Computed values

Within HSE06+D3(BJ), an O vacancy near the interface of amorphous HfO2 on single-layer WSe2 (2.0 Å into the amorphous HfO2 from interface 1, total charge 0, reaction: the O vacancy + H2 → 2 H on its cations) (remark: one path at one site in one model; the H2 is bound to the site; not checked against measurements) is found to have an energy of the final state relative to the neutral site alone and H2 in the gas of -2.00 eV.
gaseous MoClBr (name: bromochloromolybdenum) was studied in ωB97X-D3(BJ), where its zero-point energy equals 0.047 eV.
Within harmonic transition-state theory on rev-vdW-DF2, the reaction Ru(dmbd)(CO)2* → Ru(CO)2* + dmbd* on Ru(10-15) (dmbd: 2,3-dimethylbutadiene) (remark: this method missed its lab check on barriers) is found to have a log10 of the backward rate constant in s⁻¹ (300 °C, per site at unit coverages) of 6.4.
Within RPBE//rev-vdW-DF2, CH3CHCH2 on Si-terminated hexagonal MoSi2(10-11) (remark: the same calculation in rev-vdW-DF2 missed its lab check on binding energies) is found to have a harmonic free energy of adsorption at 10 Pa (200 °C) of 0.66 eV, a harmonic free energy of adsorption at 10 Pa (300 °C) of 0.94 eV and a harmonic free energy of adsorption at 10 Pa (400 °C) of 1.21 eV.
the gas-phase reaction GeCl2(PH3) → GeCl2 + PH3 was studied in PBE0-D3(BJ) (remark: not checked against measurements), where its bond dissociation enthalpy at 298 K equals 48.4 kJ/mol and its reaction entropy at 298 K and 1 bar equals 132 J/(mol K).
an isolated neutral Ru–La atom pair (most stable electronic state found, E = 0 for the dissociated atoms) was studied in scalar-relativistic CCSD(T) (remark: not checked against measurements), where its interaction energy (0.6 Å apart) equals 1891.2 eV, its interaction energy (0.7 Å apart) equals 1089.1 eV, its interaction energy (0.8 Å apart) equals 664.2 eV, its interaction energy (0.9 Å apart) equals 416.3 eV, its interaction energy (1 Å apart) equals 257.0 eV and its interaction energy (1.1 Å apart) equals 156.5 eV.
CH3C(C)C(CH2)CH3* on mixed Ru/Si-terminated RuSi(110) (CsCl structure) was studied in r2SCAN+rVV10//rev-vdW-DF2 (remark: the same calculation in rev-vdW-DF2 missed its lab check), where its formation energy (against CH4(g) and H2(g)) equals 6.07 eV.
Within binary-encounter-Bethe (BEB) theory on Hartree-Fock orbitals with an ωB97M-V threshold, gaseous CH2FCH2F (name: 1,2-difluoroethane) is found to have a peak total electron-impact ionization cross section of 6.50 Å².
w-ZnO with 25% Mg on the cation sublattice, ordered as complete columns parallel to c (stress-free conditions, Zn36Mg12O48 computational cell, concerted polarization reversal of the whole cell via the layered hexagonal geometry) was studied in HSE06 on r2SCAN+rVV10 geometries (remark: not checked against measurements), where its switching barrier equals 88.5 meV per formula unit.
damiaoite (PtIn2) (structure optimized with r2SCAN) was studied in HSE06 hybrid DFT, where its mean Fermi velocity equals 13.8 ×10⁵ m/s.
Within LAK + Boltzmann transport with a constant relaxation time, SrPd2P2 (I4/mmm) (structure optimized with r2SCAN) (remark: the same calculation in r2SCAN missed its lab check on Hall coefficients for a constant mean free path; the mean Hall coefficient's sign depends on the scattering that is assumed) is found to have an ordinary weak-field Hall coefficient at 295 K (negative if electron-like) (field along a) of -0.406 ×10⁻¹⁰ m³/C, an ordinary weak-field Hall coefficient at 295 K (negative if electron-like) (field along c) of 0.334 ×10⁻¹⁰ m³/C and an ordinary weak-field Hall coefficient at 295 K (negative if electron-like) (averaged over directions) of -0.160 ×10⁻¹⁰ m³/C.
(Ca, Hf)-codoped w-AlN with Ca on 8.33% and Hf on 8.33% of cation sites ((0001) film, +2% biaxial strain, one Al40Ca4Hf4N48 SQS) was studied in r2SCAN+rVV10 (remark: the same calculation in HSE06 missed its lab check), where its calculated band gap (counting any defect levels) equals 2.9 eV.
Interstitial C in monoclinic As2Se3 (P21/c) (in the growth that favours it most, with chemical potentials relative to the elements of 0 eV for C) was studied in r2SCAN+rVV10 with HSE06 band edges (remark: a lower state may be missing; not checked against measurements), where its formation energy with Fermi level at valence band top (charge +2) equals 2.12 eV, its formation energy with Fermi level at valence band top (charge +1) equals 2.64 eV, its formation energy with Fermi level at valence band top (charge 0) equals 2.98 eV, its formation energy with Fermi level at valence band top (charge -1) equals 4.10 eV, its formation energy with Fermi level at valence band top (charge -2) equals 5.49 eV and its formation energy with Fermi level in mid gap equals 2.98 eV.
A tellurium-vacancy complex (Te_Si–V_Si) in c-Si (charge -1, spin 1/2, about Cs symmetry, nucleus: Si with 3 Si at 2.36 to 2.40 Å, with the most spin, mean of 2 alike) was studied in r2SCAN on HSE06 geometries, where its net spin on the atom (in its Voronoi cell) equals 0.234 electrons.
Within ωB97M-V//ωB97X-D3(BJ), gaseous TeCl⁺ (cation of: tellurium monochloride) is found to have a ground-state spin multiplicity of 3.
Within ωB97M-V//r2SCAN+rVV10, the etch step SF4(g) → F (on 2 Sr) + F (on 3 Sr and 1 Ti) + SF2 (on 2 O and 2 Sr) (SF4 breaking its S-F bond) on bare SrO-terminated tetragonal SrTiO3(001) (1.21 nm² surface cell) (remark: not checked against measurements) is found to have a reaction energy (from the separated reactants to the product) of -4.74 eV.